Simulation summary

* TaNb$_{2}$Co$_{9}$, (0001) surface slab, about 12 Å thick, orientation given in the ordered crystal's axes, with platinum in place of the outermost cobalt: HSE06 hybrid DFT theoretical band gap 0.00 eV
* Pb$_{7}$S$_{4}$Se$_{3}$ (C2/m, monoclinic), neutral S-on-Se antisite defect (site 1 of 2), supercell size: 42 atoms: HSE06 hybrid DFT mean radial displacement of the defect's first coordination shell (positive outward) -0.059 Å, largest host-atom relaxation distance 0.060 Å
* BeZn$_{7}$Te$_{8}$ (Amm2, orthorhombic), Ga dopant on a Zn site (site 2 of 4), 1 out of 14: r2SCAN meta-GGA ΔE$_{sub}$ 1.23 eV
* Ca$_{2}$B$_{2}$SiO$_{7}$ (P-42$_{1}$m, tetragonal): r2SCAN meta-GGA theoretical maximum gap around the Fermi energy 6.605 eV, theoretical E$_{gap}$ (HOMO-LUMO) 6.605 eV
* AgI (P6$_{3}$mc, hexagonal): r²SCAN+D3(BJ)-ATM theoretical maximum gap around the Fermi energy 1.946 eV, theoretical E$_{gap}$ (HOMO-LUMO) 1.946 eV [measured: AgI (cubic): band gap = 2.8 eV]
* rhombohedral Bi$_{2}$Te$_{3}$, I dopant on a Te site (3-fold site), 1 out of 21: DFT-LDA theoretical maximum gap around the Fermi energy 0.446 eV, theoretical E$_{gap}$ (HOMO-LUMO) 0.000 eV [measured: undoped Bi2Te3 (R-3m): band gap = 0.15 eV (0 K)]
* ScNi$_{2}$Ge$_{3}$ (101) (I4/mmm, tetragonal), 7.7 Å thick: HSE06 hybrid DFT DOS near E$_{F}$ (about ±0.2 eV) 0.417 states/eV per atom
* MgNi (P6$_{3}$/mmc, hexagonal): r2SCAN meta-GGA unit cell dimension a 4.994 Å, unit-cell parameter c 7.922 Å
* ordered Ta$_{0.375}$Nb$_{0.625}$As$_{0.375}$P$_{0.625}$ (Cm, monoclinic), neutral P-on-As antisite defect (site 2 of 3), supercell size: 32 atoms: N12 DOS near E$_{F}$ (about ±0.4 eV) 0.237 states/eV per atom
* Hf$_{2}$PtSe$_{3}$Te$_{3}$ (Cm, monoclinic), nanosheet, number of layers: 2: HSE12s (remark: doubtful: the cells may differ in a second way, such as a distortion that only some of them made, so their differences needn't come from the stated change) theoretical smallest direct gap 0.789 eV
* NbW2AlN4 (Pm): DFT (PBEsol) DOS near E$_{F}$ (about ±0.4 eV) 0.423 states/eV per atom
* CaGeO$_{3}$ perovskite (Pnma, orthorhombic), Pt dopant on a Ca site, 1 out of 8: DFT (PBEsol) theoretical maximum gap around the Fermi energy 0.663 eV, theoretical E$_{gap}$ (HOMO-LUMO) 0.663 eV